Calculated properties

rev-vdW-DF2 gives NH3 adsorbed on Rh(111) precovered with 1.9 (EtCp) per nm² (1.57 nm² cell) (remark: this method missed its lab check on clean surfaces; the clean surface's cell may differ in width) a change in adsorption energy from the clean surface (positive if weaker) of 0.43 eV. DD-r2SCAN + one-dimensional multiphonon theory with HSE06 coupling gives Te on O's site in beta-Ga2O3 (C2/m) (on the O site with 3 Ga neighbours at a mean 1.91 Å, net spin 0 μB at charge +6 and 1 μB at charge +5, in a metastable form at charge +6) (remark: it has rearranged away from the named sites; the same atoms are lower as another defect; one charge is never the lowest (negative U); an unsure charge correction; from an extrapolated curve; other routes probably dominate; such values missed their lab check badly, and real capture can be far faster) a direct multiphonon capture cross-section at 300 K (electron capture at charge +6) of 9.3e-19 cm².